[PBEsol on rescaled r²SCAN geometries] Al (Fm-3m), free-standing (111) nanofilm (thickness 0.69 nm), slab of 3 atomic layers, ordered F adlayer (7.3 atoms/nm²) on the top surface, 300 K, transport along [10-1] (remark: not checked against measurements; partly reconstructed from the ideal cut): Sharvin conductance per unit width = 13.9 G₀/nm, ballistic conductance per unit cross-sectional area = 1.54 ×10¹⁵ S/m², area-normalized ballistic conductance relative to bulk = 1.06, relative conductivity σ/σ_bulk (constant-τ approximation, same τ for both) = 0.929, ballistic conductance relative to the clean film along the same crystal direction = 1.25
[LAK on r²SCAN geometries] a-InGaZnO4 model prepared by cooling at 3 K/ps, Zn atom (neighbours O at 1.87, 1.89 and 1.97 Å; nearest metal Ga at 2.95 Å; 2.3 Å from the defect) at an O vacancy (charge +2; the missing O was bonded to 1 In, 1 Ga and 1 Zn; nearest metals Zn at 2.3 Å, Zn at 2.8 Å, Ga at 3.0 Å, Ga at 3.0 Å and In at 3.2 Å) (remark: such values missed their lab check; a learned potential made the glass): zinc-67 quadrupolar coupling C_Q = 55.7 MHz, quadrupole asymmetry parameter η = 0.33
[r²SCAN + Boltzmann transport] Au2Be (I4/mmm) (remark: this method missed its lab check): ρ_ph along the a axis at 295 K = 8.22 uOhm cm, electron-phonon resistivity at 295 K along [001] = 8.15 uOhm cm, ρ_ph,avg at 295 K (average over directions) = 8.19 uOhm cm
[r²SCAN+rVV10] β-Si3N4(0001) surface terminated with 6.0 NH2 and 6.0 NH per nm², gain peak (mostly the N-H stretch of hydrogen-bonded NH2 bonded to Hf and Si) in the infrared difference spectrum (after less before, reacting groups only, field normal to the surface, 20 cm-1 line width) of the step N-H* + Hf(OMe)4 → N-Hf(OMe)3* + MeOH, slab model with a cell area of 1.5 nm² (remark: such values missed their lab check in r2SCAN+rVV10; the product may have lower forms): harmonic frequency = 3334 cm-1